Calculated properties

W3Ni2 (C2/m, no. 12) by HSE06 => ΔHf 0.15 eV per atom
Hf3NbC2N2 (Pmm2) by PBEsol => lowest zone-centre optic mode frequency (negative when imaginary) 121.4 cm^-1, electron-phonon coupling parameter 0.457, conduction-electron mean free path at 300 K 7.459 nm
LaBiO2I2 (P4mm) by r2SCAN => volume per atom 26.5 A^3/atom
AlB2N3 (Cm, no. 8), at a pressure of 10 GPa by mTASK => calculated minimum direct band gap 4.966 eV
MgMoN2 (P63/mmc, no. 194) by optB88-vdW (remark: doubtful: it includes the strain energy of another functional's geometry) => ΔHf -1.31 eV per atom
AsOF (Pna21, no. 33), +3% axial strain along [001] at fixed cross-section by r²SCAN+D3(BJ) => lowest zone-centre optic mode frequency (negative when imaginary) 48.99 cm^-1
ZrTa2Si2 (P4/mbm, no. 127) by r2SCAN => intrinsic resistivity at 300 K 23.8 μΩ-cm
PtIn2 (Fm-3m, no. 225) by PBEsol => lowest zone-centre optic mode frequency (negative when imaginary) 143.2 cm^-1
RbCdIrBrCl5 (P1) by PBEsol => transverse elastic wave velocity in the polycrystal 1.271 km s⁻¹, θD from elastic constants 136.8 K
MgLi2SnTe4 (I-4, no. 82) by r2SCAN (remark: doubtful) => electron effective mass 0.61 m0
CaMg2CdO4 (Cmmm) by r2SCAN => calculated electronic band gap 2.95 eV
TiZn2Al (P4/mmm) by HISS+SOC => lowest zone-centre optic mode frequency (negative when imaginary) 150.9 cm^-1